First-principles data

## tetragonal BaRuSnP [P4/nmm, No. 129], 119Sn Mössbauer spectroscopy
r2SCAN+rVV10 results
δ(Sn) relative to CaSnO₃ or SnO₂: 2.23 mm/s
nuclear quadrupole splitting of Sn: 0.93 mm/s
EFG V_zz (Sn): -11.2 ×10²¹ V/m²
EFG asymmetry parameter η at the Sn site: 0.00

## orthorhombic ZnNiSnO(PO₄)₂ [Pnma, No. 62], 119Sn Mössbauer spectroscopy
r2SCAN results
δ(Sn) relative to CaSnO₃ or SnO₂: -0.04 mm/s
nuclear quadrupole splitting of Sn: -0.95 mm/s
EFG V_zz (Sn): 11.3 ×10²¹ V/m²
EFG asymmetry parameter η at the Sn site: 0.32

## K2BeSnS4 [I-4], 119Sn Mössbauer spectrum
r2SCAN+rVV10 results
δ(Sn) relative to CaSnO₃ or SnO₂: 1.36 mm/s
nuclear quadrupole splitting of Sn: -0.54 mm/s
EFG V_zz (Sn): 6.51 ×10²¹ V/m²
EFG asymmetry parameter η at the Sn site: 0.00

## NaSn2F5 [P42/nbc], 119Sn Mössbauer spectrum
r2SCAN results
δ(Sn) relative to CaSnO₃ or SnO₂: 3.35 mm/s
nuclear quadrupole splitting of Sn: 2.10 mm/s
EFG V_zz (Sn): -24.9 ×10²¹ V/m²
EFG asymmetry parameter η at the Sn site: 0.31

## Mg2Rh5SnP2 [P4/mbm], 119Sn Mössbauer spectrum
r2SCAN results
δ(Sn) relative to CaSnO₃ or SnO₂: 1.45 mm/s
nuclear quadrupole splitting of Sn: -0.08 mm/s
EFG V_zz (Sn): 1.00 ×10²¹ V/m²
EFG asymmetry parameter η at the Sn site: 0.00

## tetragonal LaScSn [I4/mmm, No. 139], 119Sn Mössbauer spectroscopy
r2SCAN results
δ(Sn) relative to CaSnO₃ or SnO₂: 1.78 mm/s
nuclear quadrupole splitting of Sn: 0.05 mm/s
EFG V_zz (Sn): -0.60 ×10²¹ V/m²
EFG asymmetry parameter η at the Sn site: 0.00

## orthorhombic Ba₈RhPt₂Sn [Cmmm, No. 65], 119Sn Mössbauer spectroscopy
r2SCAN results
δ(Sn) relative to CaSnO₃ or SnO₂: 2.20 mm/s
nuclear quadrupole splitting of Sn: 1.29 mm/s
EFG V_zz (Sn): 13.5 ×10²¹ V/m²
EFG asymmetry parameter η at the Sn site: 0.99

## tetragonal ScRhIrSn [I-4m2, No. 119], 119Sn Mössbauer spectroscopy
r2SCAN results
δ(Sn) relative to CaSnO₃ or SnO₂: 1.30 mm/s
nuclear quadrupole splitting of Sn: -0.06 mm/s
EFG V_zz (Sn): 0.74 ×10²¹ V/m²
EFG asymmetry parameter η at the Sn site: 0.00

## Heusler Pd₂HfSn [Fm-3m, No. 225], 119Sn Mössbauer spectroscopy
r2SCAN results
δ(Sn) relative to CaSnO₃ or SnO₂: 1.31 mm/s
nuclear quadrupole splitting of Sn: 0.00 mm/s

## rhombohedral MgIn₄SnS₈ [R3m, No. 160], 119Sn Mössbauer spectroscopy
r2SCAN results
δ(Sn) relative to CaSnO₃ or SnO₂: 3.92 mm/s
nuclear quadrupole splitting of Sn: 0.16 mm/s
EFG V_zz (Sn): -1.87 ×10²¹ V/m²
EFG asymmetry parameter η at the Sn site: 0.00

## tetragonal ScSn [I4₁/amd, No. 141], 119Sn Mössbauer spectroscopy
r2SCAN results
δ(Sn) relative to CaSnO₃ or SnO₂: 1.96 mm/s
nuclear quadrupole splitting of Sn: -1.92 mm/s
EFG V_zz (Sn): 23.2 ×10²¹ V/m²
EFG asymmetry parameter η at the Sn site: 0.00

## KSn2VBr8 [P-1], 119Sn Mössbauer spectrum
r2SCAN+rVV10 results
δ(Sn) relative to CaSnO₃ or SnO₂: 3.89 mm/s
nuclear quadrupole splitting of Sn: 0.60 mm/s
EFG V_zz (Sn): -7.13 ×10²¹ V/m²
EFG asymmetry parameter η at the Sn site: 0.23